Simulation summary

* SrPt$_{2}$InSb (space group P2$_{1}$/m, no. 11): r2SCAN quadrupole coupling size (In) 24.9 MHz, highest NQR line (In) 3.87 MHz, field gradient Vzz (Sb) 4.90 ×10²¹ V/m², field gradient's asymmetry (Sb) 0.17, quadrupole coupling size (Sb) 64.3 MHz, highest NQR line (Sb) 19.2 MHz
* La$_{2}$MnPt$_{3}$Si$_{4}$ (space group P$\bar{4}$m2, no. 115): r2SCAN quadrupole coupling size (Mn) 19.8 MHz, highest NQR line (Mn) 5.64 MHz
* C$_{2}$H$_{18}$CoN$_{2}$O$_{12}$S$_{2}$ (space group P$\bar{1}$, no. 2): r2SCAN+U+rVV10 quadrupole coupling size (Co) 93.0 MHz, highest NQR line (Co) 18.3 MHz, field gradient Vzz (C) 3.46 ×10²¹ V/m², field gradient's asymmetry (C) 0.37, field gradient Vzz (S) 1.10 ×10²¹ V/m², field gradient's asymmetry (S) 0.60
* LaMg$_{3}$Bi$_{3}$ (space group R$\bar{3}$, no. 148): r2SCAN+rVV10 quadrupole coupling size (Mg) 1.76 MHz, highest NQR line (Mg) 0.528 MHz, field gradient Vzz (Bi) 13.8 ×10²¹ V/m², field gradient's asymmetry (Bi) 0.80, quadrupole coupling size (Bi) 141 MHz, highest NQR line (Bi) 22.2 MHz
* NbCoB (space group P$\bar{6}$2m, no. 189): r2SCAN quadrupole coupling size (Co) 20.1 MHz, highest NQR line (Co) 4.30 MHz
* Sc$_{2}$ZrPd$_{5}$ (space group Pbam, no. 55): r2SCAN quadrupole coupling size (Zr) 30.7 MHz, highest NQR line (Zr) 8.72 MHz
* BaMgSn (space group P4/nmm): r2SCAN quadrupole coupling size (Mg) 0.900 MHz, highest NQR line (Mg) 0.270 MHz, field gradient Vzz (Sn) 3.42 ×10²¹ V/m², field gradient's asymmetry (Sn) 0.00
* Ca$_{2}$NbMoO$_{6}$ (space group C2/m, no. 12): r2SCAN+U quadrupole coupling size (Nb) 10.8 MHz, highest NQR line (Nb) 1.79 MHz, field gradient Vzz (Mo) -2.04 ×10²¹ V/m², field gradient's asymmetry (Mo) 0.51, quadrupole coupling size (Mo) 1.08 MHz, highest NQR line (Mo) 0.311 MHz